DFT results

With r2SCAN meta-GGA, we obtain for NiAs-type palladium monotelluride a CIELAB lightness L* of 90, a CIELAB a* of -6, a yellowness (b*) of 12 and a CIELAB chroma C* of 14.
With r2SCAN meta-GGA, we obtain for the Sr-Pd-Pt compound Sr3Pd2Pt7 [R-3m, no. 166] a CIELAB lightness L* of 83, a CIELAB a* of -2, a yellowness (b*) of 5 and a CIELAB chroma C* of 6.
Calculations on Zr4Sb2AsP [P-3m1, no. 164] with r2SCAN meta-GGA yield a CIELAB lightness L* of 73, a CIELAB a* of 1, a yellowness (b*) of -2 and a CIELAB chroma C* of 3.
With r²SCAN+rVV10, we obtain for PtBi2Te (platinum bismuth telluride) [R-3m, no. 166] a CIELAB lightness L* of 92, a CIELAB a* of -1, a yellowness (b*) of 4 and a CIELAB chroma C* of 4.
Calculations on the Ca-Rh-Cu-Zn compound Ca4Rh2CuZn [P-6m2, no. 187] with r²SCAN+rVV10 yield a CIELAB lightness L* of 76, a CIELAB a* of 1, a yellowness (b*) of 0.00 and a CIELAB chroma C* of 1.
With r²SCAN+rVV10, we obtain for Y5Si2Sb2 [Cmce, no. 64] a CIELAB lightness L* of 72, a CIELAB a* of 1, a yellowness (b*) of 7 and a CIELAB chroma C* of 7.
With r2SCAN meta-GGA, we obtain for the Mg-In-Sn compound MgIn4Sn4 [I4/mmm, no. 139] a CIELAB lightness L* of 94, a CIELAB a* of 0.00, a yellowness (b*) of -1 and a CIELAB chroma C* of 1.
Calculations on YSc2Au6 [C2/m] with r2SCAN meta-GGA yield a CIELAB lightness L* of 76, a CIELAB a* of 0.00, a yellowness (b*) of 2 and a CIELAB chroma C* of 2.
Calculations on ZrNb2B4 (zirconium niobium boride) [Immm, no. 71] with r2SCAN meta-GGA yield a CIELAB lightness L* of 77, a CIELAB a* of 2, a yellowness (b*) of 4 and a CIELAB chroma C* of 4.
With r2SCAN meta-GGA, we obtain for the Zr-Nb-Ni compound ZrNbNi6 [P-6m2, no. 187] a CIELAB lightness L* of 84, a CIELAB a* of -2, a yellowness (b*) of 2 and a CIELAB chroma C* of 3.
Calculations on CrGeON [P4/mmm, no. 123] with r2SCAN meta-GGA yield a CIELAB lightness L* of 76, a CIELAB a* of 16, a yellowness (b*) of 20 and a CIELAB chroma C* of 25.
Calculations on Co2O(PO4) [I41/amd] with r²SCAN+U yield a CIELAB lightness L* of 32, a CIELAB a* of 14, a yellowness (b*) of 2 and a CIELAB chroma C* of 14.
Calculations on LaCuAsP [Imm2] with r2SCAN meta-GGA yield a CIELAB lightness L* of 72, a CIELAB a* of 0.00, a yellowness (b*) of -2 and a CIELAB chroma C* of 2.
Calculations on Y3SnB (yttrium tin boride) [Pm-3m, no. 221] with r2SCAN meta-GGA yield a CIELAB lightness L* of 72, a CIELAB a* of 3, a yellowness (b*) of 2 and a CIELAB chroma C* of 4.
With r2SCAN meta-GGA, we obtain for Pt2RhIn [I4/mmm] a CIELAB lightness L* of 81, a CIELAB a* of 0.00, a yellowness (b*) of -1 and a CIELAB chroma C* of 1.
With r2SCAN meta-GGA, we obtain for Ir2ZnSn2 [Immm] a CIELAB lightness L* of 71, a CIELAB a* of 5, a yellowness (b*) of 5 and a CIELAB chroma C* of 7.
With r2SCAN meta-GGA, we obtain for the Hf-Ni-Pd compound Hf2NiPd3 [P4mm, no. 99] a CIELAB lightness L* of 68, a CIELAB a* of 2, a yellowness (b*) of 0.00 and a CIELAB chroma C* of 2.
With r2SCAN meta-GGA, we obtain for the La-Rh-Ga compound La3Rh4Ga2 [C2/m, no. 12] a CIELAB lightness L* of 78, a CIELAB a* of 0.00, a yellowness (b*) of 1 and a CIELAB chroma C* of 1.
Calculations on Sc3Ir3Ge2B [P-62m, no. 189] with r2SCAN meta-GGA yield a CIELAB lightness L* of 76, a CIELAB a* of 1, a yellowness (b*) of 11 and a CIELAB chroma C* of 11.
Calculations on the La-Rh-Cu compound La3Rh7Cu2 [R-3m, no. 166] with r2SCAN meta-GGA yield a CIELAB lightness L* of 82, a CIELAB a* of 1, a yellowness (b*) of 3 and a CIELAB chroma C* of 3.
Calculations on the La-Sc-Ni compound LaScNi2 [Amm2, no. 38] with r2SCAN meta-GGA yield a CIELAB lightness L* of 78, a CIELAB a* of -1, a yellowness (b*) of 0.00 and a CIELAB chroma C* of 1.
Calculations on the Sc-Pd-Cu-Sn compound ScPdCuSn [F-43m, no. 216] with r2SCAN meta-GGA yield a CIELAB lightness L* of 79, a CIELAB a* of 5, a yellowness (b*) of 18 and a CIELAB chroma C* of 19.
With r2SCAN meta-GGA, we obtain for the Pd-In compound PdIn [P213, no. 198] a CIELAB lightness L* of 82, a CIELAB a* of -2, a yellowness (b*) of 9 and a CIELAB chroma C* of 9.
With r2SCAN meta-GGA, we obtain for Zr10Ge6C [P-31m, no. 162] a CIELAB lightness L* of 74, a CIELAB a* of 1, a yellowness (b*) of 0.00 and a CIELAB chroma C* of 1.
Calculations on the Ti-Ni-Au-Zn compound TiNiAuZn [F-43m, no. 216] with r2SCAN meta-GGA yield a CIELAB lightness L* of 75, a CIELAB a* of 5, a yellowness (b*) of -4 and a CIELAB chroma C* of 6.
Calculations on the Ta-W-Ru compound Ta3W2Ru [P4/mmm, no. 123] with r2SCAN meta-GGA yield a CIELAB lightness L* of 81, a CIELAB a* of 0.00, a yellowness (b*) of 3 and a CIELAB chroma C* of 3.
Calculations on the Mo-Cr-Ir compound MoCrIr2 [P4/mmm, no. 123] with r2SCAN meta-GGA yield a CIELAB lightness L* of 83, a CIELAB a* of 0.00, a yellowness (b*) of 2 and a CIELAB chroma C* of 2.
Calculations on Y2In3Si2 (yttrium indium silicide) [C2/m, no. 12] with r2SCAN meta-GGA yield a CIELAB lightness L* of 82, a CIELAB a* of 0.00, a yellowness (b*) of 0.00 and a CIELAB chroma C* of 0.00.
With r2SCAN meta-GGA, we obtain for the Nb-Rh-In compound Nb2Rh3In [P4/mmm, no. 123] a CIELAB lightness L* of 82, a CIELAB a* of -1, a yellowness (b*) of 5 and a CIELAB chroma C* of 5.
Calculations on the Ti-Nb-Rh compound TiNb2Rh [P4mm, no. 99] with r2SCAN meta-GGA yield a CIELAB lightness L* of 82, a CIELAB a* of 2, a yellowness (b*) of 7 and a CIELAB chroma C* of 8.
Calculations on the Sc-Pd-In compound ScPdIn2 [Cmcm, no. 63] with r2SCAN meta-GGA yield a CIELAB lightness L* of 77, a CIELAB a* of -2, a yellowness (b*) of 2 and a CIELAB chroma C* of 2.
With r2SCAN meta-GGA, we obtain for the Ba-Au-Al compound BaAu3Al2 [Cmcm, no. 63] a CIELAB lightness L* of 76, a CIELAB a* of 1, a yellowness (b*) of 2 and a CIELAB chroma C* of 2.